Computed values

compound & symmetry & case & functional & remark & computed band gap [eV] & experimental value \\
\hline
Rb2PdO2 & Cmc21 & - & r2SCAN+D3(BJ)-ATM & - & 1.55 & - \\
scandium sulfide Sc₂S & P3̄m1 & +3.6% [11̄00] uniaxial strain, lateral dimensions fixed & WC & - & 0.00 & - \\
lithium barium titanium oxide LiBa₂TiO₆ & Fm3̄m & - & WC & - & 0.00 & - \\
gallium antimonide Ga₂Sb & P6₃/mmc & +2.4% [0001] uniaxial strain, lateral dimensions fixed & DFT-LDA & - & 0.00 & - \\
L12 Cu₃Al & - & - & MS2 & - & 0.00 & - \\
AuSnSb & P3m1 & - & HSEsol & - & 0.00 & - \\
cadmium hafnium oxide Cd₆HfO₈ & Fm3̄m & - & HSE06 hybrid DFT & - & 1.56 & - \\
ZnSbP & P1 & - & DFT (PBEsol) & - & 0.00 & - \\
hafnium mercury sulfide HfHgS₂ & P3m1 & - & HSE06 hybrid DFT & - & 0.44 & - \\
intermetallic Zr₂CoNi & P2₁/m & - & DFT-LDA & - & 0.00 & - \\
NiPdCu8In2 & Immm & - & DFT (PBEsol) & - & 0.00 & - \\
intermetallic Cr₂FeAl & Pmmm & +2.4% (001) biaxial strain, out-of-plane dimension fixed & SCAN+rVV10 & doubtful & 0.00 & - \\
intermetallic MgLaZn₂Cd & I4̄m2 & - & DFT (PBEsol) & - & 0.00 & - \\
lithium zirconium ruthenium antimonide LiZrRuSb & F4̄3m & - & TASK & - & 1.73 & - \\
intermetallic AgAuSn₂ & P4/mmm & - & DFT (PBEsol) & - & 0.00 & - \\
intermetallic BaMgAg & P4/nmm & - & HSE12s & - & 0.00 & - \\
In2Ti2O7 & C2/m & - & HSE06 hybrid DFT & - & 4.88 & - \\
Rb2Au2HfS4 & C222 & on the lattice of Rb2Ag2HfS4 & HISS+SOC & - & 2.10 & - \\
ordered Ba₀.₂₅Sr₀.₇₅O & Pm3̄m & +2% (001) biaxial strain, out-of-plane dimension fixed & HISS & - & 4.54 & - \\
CdCo3O4 & R3m & - & DFT-LDA & not the ground state & 0.00 & - \\
Ga₂SiS & I4̄2d & +2% [100] uniaxial strain, lateral dimensions fixed & DFT (PBEsol) & - & 1.21 & - \\
SnSi3 & R3m & +1.6% biaxial strain in the (0001) plane, other dimensions held & DFT-LDA & - & 0.16 & - \\
iron metagermanate & Pmma & in the unit cell of CuGeO₃ & r2SCAN meta-GGA & - & 0.00 & - \\
NaCu₂PSe₄ & I4̄2m & - & vdW-DF-cx & - & 0.72 & - \\
Au2Al2SSe3 & C2 & - & DD-RSH-CAM & - & 2.80 & - \\
tetragonal silver indium sulfide & - & (001) biaxial strain, ε = -4.5% & GAM & - & 0.96 & unstrained AgInS2 (chalcopyrite, I-42d): band gap 1.91 eV (300 K, direct, unpolarised light, photoconductivity) \\
aluminum tetraoxycarbide & Cmc2₁ & - & GW (G0W0 from r2SCAN) & - & 6.07 & - \\
OI₂ & I4₁/amd & - & HSE06+D3(BJ) & doubtful & 0.40 & - \\
AgNCO & P2₁/m & - & HSE06+D3 & - & 4.48 & - \\
HfTa3N4 & Pmmm & - & r2SCAN meta-GGA & - & 0.00 & - \\
ordered Cd₀.₅Mg₀.₅S₀.₇₅Se₀.₂₅ & Pmm2 & under 2 GPa pressure & HSE06 hybrid DFT & - & 2.93 & - \\
RhSbSe & P2₁3 & - & GW (G0W0 from r2SCAN) & - & 1.37 & - \\